Computed values

HSE06 predicts that ScGa(BO3)2 in R-3 has a computed direct gap E$_{g}$^dir of 6.68 eV and a computed band-gap energy (incl. SOC) of 6.51 eV.

r2SCAN+U+rVV10 gives monoclinic Cd$_{5}$Mn$_{3}$Cl$_{16}$ in Cm a computed direct gap E$_{g}$^dir of 3.40 eV.

HSE06 gives tetragonal FrMgSb in P4/nmm a computed direct gap E$_{g}$^dir of 1.41 eV, a computed band-gap energy (incl. SOC) of 1.09 eV and a computed minimum direct band gap with spin-orbit coupling of 1.16 eV.

r2SCAN predicts that rhombohedral K$_{3}$BN$_{2}$ in R$\bar{3}$c has a computed direct gap E$_{g}$^dir of 2.32 eV.

HSE06 gives RbK2NpF6 in P21/c a computed direct gap E$_{g}$^dir of 2.40 eV.

HSE06 gives triclinic Ba$_{2}$UNpO$_{6}$ in P$\bar{1}$ a computed direct gap E$_{g}$^dir of 2.00 eV.

HSE06 predicts that monoclinic AgCu$_{2}$F$_{8}$ in P2$_{1}$/c has a computed direct gap E$_{g}$^dir of 2.59 eV.

HSE06 gives triclinic C$_{18}$H$_{10}$FeN$_{4}$ in P$\bar{1}$ a computed direct gap E$_{g}$^dir of 2.01 eV and a computed band-gap energy (incl. SOC) of 1.99 eV.

r2SCAN+U predicts that Na2TlFeO4 in P2/m, #10 has a computed direct gap E$_{g}$^dir of 1.71 eV and a computed band-gap energy (incl. SOC) of 1.69 eV.

HSE06 gives AgInGeO4 in I-4 a computed direct gap E$_{g}$^dir of 2.56 eV and a computed band-gap energy (incl. SOC) of 2.19 eV.

HSE06 predicts that triclinic Tl(SO$_{4}$)(OH) in P1 has a computed direct gap E$_{g}$^dir of 3.14 eV, a computed band-gap energy (incl. SOC) of 3.14 eV and a computed minimum direct band gap with spin-orbit coupling of 3.14 eV.

HSE06 predicts that AmSe2I2 in P-1 has a computed direct gap E$_{g}$^dir of 0.55 eV.

HSE06 predicts that RbK2VBr6 in R3 has a computed direct gap E$_{g}$^dir of 2.99 eV.

HSE06 predicts that monoclinic Tl$_{3}$Sm$_{2}$TbS$_{6}$ in C2/m (remark: 4f levels left out) has a computed direct gap E$_{g}$^dir of 2.66 eV, a computed band-gap energy (incl. SOC) of 2.20 eV and a computed minimum direct band gap with spin-orbit coupling of 2.47 eV.

r2SCAN gives Li3Tb2SbS6 in C2/m (remark: 4f levels left out) a computed direct gap E$_{g}$^dir of 2.54 eV, a computed band-gap energy (incl. SOC) of 2.16 eV and a computed minimum direct band gap with spin-orbit coupling of 2.53 eV.

HSE06 predicts that rhombohedral LaInO$_{3}$ in R$\bar{3}$c has a computed direct gap E$_{g}$^dir of 4.45 eV and a computed band-gap energy (incl. SOC) of 4.44 eV.

HSE06 gives orthorhombic Cs$_{2}$LiAgSe$_{2}$ in Ibam a computed direct gap E$_{g}$^dir of 2.54 eV and a computed band-gap energy (incl. SOC) of 2.41 eV.

HSE06 gives tetragonal Ca$_{2}$MgNpN$_{4}$ in I4/mmm a computed direct gap E$_{g}$^dir of 2.93 eV.

HSE06 gives triclinic K$_{6}$CuSi$_{2}$O$_{8}$ in P$\bar{1}$ a computed direct gap E$_{g}$^dir of 3.81 eV.

HSE06 gives triclinic C$_{28}$H$_{26}$Si$_{2}$ in P$\bar{1}$ a computed direct gap E$_{g}$^dir of 1.53 eV and a computed band-gap energy (incl. SOC) of 1.45 eV.

GW (G0W0@r2SCAN) predicts that orthorhombic ordered Sr$_{0.5}$Ca$_{0.5}$CO$_{3}$ in Pmc2$_{1}$ has a computed direct gap E$_{g}$^dir of 8.40 eV, a quasiparticle weight at the valence band maximum of 0.80, a QP weight at the CBM of 0.87, a computed band-gap energy (incl. SOC) of 8.31 eV and a computed minimum direct band gap with spin-orbit coupling of 8.40 eV.

HSE06 gives rhombohedral Sr$_{3}$ScIrO$_{6}$ in R$\bar{3}$c a computed direct gap E$_{g}$^dir of 3.92 eV, a computed band-gap energy (incl. SOC) of 3.82 eV and a computed minimum direct band gap with spin-orbit coupling of 3.82 eV.

HSE06 gives rhombohedral Rb$_{3}$LiU$_{3}$Se$_{8}$ in R$\bar{3}$m a computed direct gap E$_{g}$^dir of 2.27 eV.

HSE06 gives monoclinic C$_{12}$H$_{8}$Br$_{2}$N$_{2}$O$_{2}$ in P2$_{1}$/c a computed direct gap E$_{g}$^dir of 3.01 eV and a computed band-gap energy (incl. SOC) of 3.00 eV.